First-principles data

1. GeC3 [P-4m2]: PBE (remark: doubtful: the cell and its end members may not have kept one structure) mixing energy relative to Ge and C in the Fd-3m structure 847.0 meV per atom